DFT results

DFT (r2SCAN) run on Ti2AuAl in P4/mmm finished: size of the spin moment per titanium atom with spin-orbit interaction included = 0.80 Bohr magnetons, spin contribution to the total magnetic moment with SOC = 2.00 μB per formula unit